DFT results

Ba2CaCuSb2F14 (space group C2/c) by HSE -> computed smallest valence-to-conduction band separation at the same k-point 4.18 eV, computed Eg^SOC 4.18 eV
C30H24Cl6N4O8Zn2 (space group P-1) by HSE -> computed smallest valence-to-conduction band separation at the same k-point 2.90 eV, computed Eg^SOC 2.89 eV
Na3Y2AcTe6 (space group C2/m) by r2SCAN+rVV10 -> computed smallest valence-to-conduction band separation at the same k-point 2.12 eV, computed Eg^SOC 1.43 eV
Hf7Sr2O16 (space group R-3) by GW (G0W0@r2SCAN) -> computed smallest valence-to-conduction band separation at the same k-point 6.90 eV, Z factor at the valence band edge 0.77, quasiparticle weight at the conduction band minimum 0.84, computed Eg^SOC 6.68 eV, computed minimum direct band gap with spin-orbit coupling 6.89 eV
ZnLa2RaO5 (space group I4/mcm) by HSE -> computed smallest valence-to-conduction band separation at the same k-point 4.93 eV, computed Eg^SOC 4.59 eV, computed minimum direct band gap with spin-orbit coupling 4.91 eV
K2Se3 (space group Cmc2_1) by GW (G0W0@r2SCAN) -> computed smallest valence-to-conduction band separation at the same k-point 2.08 eV, Z factor at the valence band edge 0.73, quasiparticle weight at the conduction band minimum 0.76, computed Eg^SOC 1.99 eV, computed minimum direct band gap with spin-orbit coupling 2.06 eV
CsGeBr2F (space group Cm) by HSE -> computed smallest valence-to-conduction band separation at the same k-point 2.60 eV, computed Eg^SOC 2.55 eV
Cu2S (space group P4_32_12) by HSE -> computed smallest valence-to-conduction band separation at the same k-point 1.88 eV, computed Eg^SOC 1.73 eV; vs expt.: Cu2S (P21/c): band gap 1.2 eV (indirect); Cu2S (γ (chalcocite), P21/c): smallest direct gap 1.7 eV (film, 300 K, transmission and reflection)
KPuVCl6 (space group P-31c) by HSE -> computed smallest valence-to-conduction band separation at the same k-point 2.75 eV
LaPbRbBr6 (space group P-31c) by HSE -> computed smallest valence-to-conduction band separation at the same k-point 5.12 eV, computed Eg^SOC 4.23 eV, computed minimum direct band gap with spin-orbit coupling 4.23 eV
TaIrSe4 (space group Cm) by HSE -> computed smallest valence-to-conduction band separation at the same k-point 1.05 eV, computed Eg^SOC 0.73 eV, computed minimum direct band gap with spin-orbit coupling 0.96 eV
WLa6O12 (space group R-3) by HSE -> computed smallest valence-to-conduction band separation at the same k-point 4.63 eV, computed Eg^SOC 4.49 eV, computed minimum direct band gap with spin-orbit coupling 4.52 eV
NdTlP2S7 (space group P2_1/c) by HSE (remark: 4f levels left out) -> computed smallest valence-to-conduction band separation at the same k-point 3.36 eV, computed Eg^SOC 3.32 eV, computed minimum direct band gap with spin-orbit coupling 3.33 eV
NpSr2KBr8 (space group P2/m) by HSE -> computed smallest valence-to-conduction band separation at the same k-point 3.79 eV
Ba4Sb2O9 (space group P6_3/mmc) by r²SCAN -> computed smallest valence-to-conduction band separation at the same k-point 3.74 eV, computed Eg^SOC 3.74 eV
CuSmBaTeSe2 (space group Cmcm) by HSE (remark: 4f levels left out) -> computed smallest valence-to-conduction band separation at the same k-point 1.63 eV, computed Eg^SOC 1.32 eV, computed minimum direct band gap with spin-orbit coupling 1.52 eV